Simulation summary

| formula | space group | system | functional | remark | result |
|---|---|---|---|---|---|
| hexagonal YSi2 | - | - | r²SCAN+rVV10 | - | density of states within about 0.4 eV of the Fermi level 0.508 states/eV per atom |
| YV6Sn6 | P6/mmm | Sb_Sn (6-fold site), substitution level 1/18 | DFT-r2SCAN | - | density of states within about 0.4 eV of the Fermi level 0.569 states/eV per atom |
| Tl2Ga2S3Se | Pm | - | PET-OMAD-S (machine-learned potential) | - | volume 22.8 Å³ per atom |
| RuRhCoAl | P3m1 | Al_Rh (q = 0), 36-atom host supercell | DFT-PBEsol | doubtful | net spin moment of the cell 17.4 μB |